DFT results

When the F-43m phase of BAs with Sn-for-B substitution at 6.25% of the B positions (doping level 2.3×10²¹ cm⁻³) (neutral dopants on a regular lattice, r2SCAN cell of the dopant-free crystal, SOC off) is calculated with LAK on r2SCAN geometries (remark: not checked against measurements), the dopant-induced VB edge shift (host-core reference) is 0.042 eV, the spectral weight retained by the valence band edge is 91 %, the VBM weight on Sn is 6.8 %, the ΔE_CBM (doped minus undoped, host cores aligned) is -0.211 eV, the retained spectral weight at the conduction band minimum (CBM) is 91 % and the percentage contribution of tin to the conduction band minimum (CBM) is 10 %.

When the F-43m phase of SiGe with O-for-Si substitution at 6.25% of the Si positions (doping level 1.5×10²¹ cm⁻³) (ordered alloy, periodic array of neutral dopants, at the undoped r2SCAN lattice, site symmetry mm2, no spin-orbit coupling) is calculated with DFT-r2SCAN (remark: not checked against measurements; the host is distorted throughout the cell; another form is close in energy, and other methods may prefer it; its carriers are neither clearly free nor bound), the dopant-induced VB edge shift (host-core reference) is -0.195 eV, the spectral weight retained by the valence band edge is 68 %, the VBM weight on O is 3.0 %, the ΔE_CBM (doped minus undoped, host cores aligned) is 0.319 eV, the retained spectral weight at the conduction band minimum (CBM) is 75 % and the percentage contribution of oxygen to the conduction band minimum (CBM) is 3.2 %.

We ran DFT-r2SCAN on cubic BN (F-43m) with Be at 1.56% of the B positions and a dopant density of 1.3 × 10²¹ /cm³ (neutral dopants on a regular lattice, r2SCAN cell of the dopant-free crystal, SOC off) (remark: not checked against measurements) and found that its dopant-induced VB edge shift (host-core reference) is 0.098 eV, its spectral weight retained by the valence band edge is 94 %, its VBM weight on Be is 1.5 %, its ΔE_CBM (doped minus undoped, host cores aligned) is 0.059 eV, its retained spectral weight at the conduction band minimum (CBM) is 99 % and its percentage contribution of beryllium to the conduction band minimum (CBM) is 0.6 %.

We ran TASK on r2SCAN geometries on Mo-doped α-Ga₂O₃ (R-3c) with 6.25% of the Ga sites substituted (2.6×10²¹ cm⁻³) (neutral dopants on a regular lattice, r2SCAN cell of the dopant-free crystal, SOC off) (remark: not checked against measurements) and found that its dopant-induced VB edge shift (host-core reference) is -0.083 eV, its spectral weight retained by the valence band edge is 94 %, its VBM weight on Mo is 0.3 %, its minority-spin VBM minus majority-spin VBM is 0.020 eV, its ΔE_CBM (doped minus undoped, host cores aligned) is 0.197 eV and its retained spectral weight at the conduction band minimum (CBM) is 94 %.

When CdTe:Li (F-43m, N_Li = 9.0×10²⁰ cm⁻³, 6.25% of Cd sites) (periodically arranged neutral impurities, cell dimensions from r2SCAN+rVV10 for the undoped crystal, no spin-orbit interaction) is calculated with DFT-r2SCAN (remark: not checked against measurements), the dopant-induced VB edge shift (host-core reference) is 0.039 eV, the spectral weight retained by the valence band edge is 98 %, the VBM weight on Li is 0.4 %, the ΔE_CBM (doped minus undoped, host cores aligned) is 0.181 eV, the retained spectral weight at the conduction band minimum (CBM) is 96 % and the percentage contribution of lithium to the conduction band minimum (CBM) is 0.7 %.

When 1.4×10²¹ cm⁻³ Si-doped GaAlAs₂ (P-4m2 host, As-site dopant fraction 6.25%) (ordered alloy, neutral dopants in a periodic supercell, undoped r2SCAN lattice parameters, without SOC) is calculated with HSE06 on r2SCAN geometries (remark: not checked against measurements), the dopant-induced VB edge shift (host-core reference) is 0.213 eV, the spectral weight retained by the valence band edge is 93 %, the VBM weight on Si is 8.1 %, the ΔE_CBM (doped minus undoped, host cores aligned) is 0.100 eV, the retained spectral weight at the conduction band minimum (CBM) is 98 % and the percentage contribution of silicon to the conduction band minimum (CBM) is 1.8 %.

We ran TASK on r2SCAN geometries on cubic BN (F-43m) with S at 6.25% of the N positions and a dopant density of 5.3 × 10²¹ /cm³ (neutral dopants on a regular lattice, r2SCAN cell of the dopant-free crystal, SOC off) (remark: not checked against measurements) and found that its dopant-induced VB edge shift (host-core reference) is 0.085 eV, its spectral weight retained by the valence band edge is 95 %, its VBM weight on S is 9.0 %, its ΔE_CBM (doped minus undoped, host cores aligned) is -0.503 eV, its retained spectral weight at the conduction band minimum (CBM) is 98 % and its percentage contribution of sulfur to the conduction band minimum (CBM) is 13 %.

When ZnO:H (P6₃mc) with [H] = 5.9×10²⁰ cm⁻³ (1.39% of O sites) (neutral dopants on a regular lattice, r2SCAN cell of the dopant-free crystal, SOC off) is calculated with DFT-r2SCAN (remark: not checked against measurements), the dopant-induced VB edge shift (host-core reference) is -0.026 eV, the spectral weight retained by the valence band edge is 95 %, the VBM weight on H is 0.0 %, the ΔE_CBM (doped minus undoped, host cores aligned) is 0.089 eV, the retained spectral weight at the conduction band minimum (CBM) is 97 % and the percentage contribution of hydrogen to the conduction band minimum (CBM) is 1.3 %.

We ran HSE06 on r2SCAN geometries on MgZnO₂ (Pmc2₁) with 12.5% Ga substitution for Zn (2.6×10²¹ cm⁻³) (ordered alloy, neutral dopants in a periodic supercell, undoped r2SCAN lattice parameters, without SOC) (remark: not checked against measurements) and found that its dopant-induced VB edge shift (host-core reference) is -0.124 eV, its spectral weight retained by the valence band edge is 90 %, its VBM weight on Ga is 0.2 %, its ΔE_CBM (doped minus undoped, host cores aligned) is -0.458 eV, its retained spectral weight at the conduction band minimum (CBM) is 98 % and its percentage contribution of gallium to the conduction band minimum (CBM) is 6.6 %.

We ran DFT-r2SCAN on the F-43m phase of AlSb with Te-for-Sb substitution at 6.25% of the Sb positions (doping level 1.1×10²¹ cm⁻³) (periodically arranged neutral impurities, cell dimensions from r2SCAN+rVV10 for the undoped crystal, no spin-orbit interaction) (remark: not checked against measurements) and found that its dopant-induced VB edge shift (host-core reference) is -0.106 eV, its spectral weight retained by the valence band edge is 97 %, its VBM weight on Te is 2.7 %, its ΔE_CBM (doped minus undoped, host cores aligned) is -0.088 eV, its retained spectral weight at the conduction band minimum (CBM) is 91 % and its percentage contribution of tellurium to the conduction band minimum (CBM) is 6.4 %.

When substitutionally Al-doped w-CdSe (P6₃mc), Al_Cd at 1.39% site fraction of the Cd sublattice, 2.4×10²⁰ cm⁻³ (periodically arranged neutral impurities, cell dimensions from r2SCAN+rVV10 for the undoped crystal, no spin-orbit interaction) is calculated with TASK on r2SCAN geometries (remark: not checked against measurements), the dopant-induced VB edge shift (host-core reference) is -0.027 eV, the spectral weight retained by the valence band edge is 97 %, the VBM weight on Al is 0.0 %, the ΔE_CBM (doped minus undoped, host cores aligned) is -0.043 eV, the retained spectral weight at the conduction band minimum (CBM) is 99 % and the percentage contribution of aluminum to the conduction band minimum (CBM) is 0.6 %.

When Si₃Ge (P-4m2) doped with oxygen to 7.5×10²⁰ cm⁻³ (2.08% of the silicon sites) (ordered alloy, periodic neutral dopants, site beside 2 Si and 2 Ge, undoped r2SCAN lattice, site symmetry mm2, no SOC) is calculated with LAK on r2SCAN geometries (remark: not checked against measurements), the dopant-induced VB edge shift (host-core reference) is -0.174 eV, the spectral weight retained by the valence band edge is 74 % and the VBM weight on O is 1.9 %.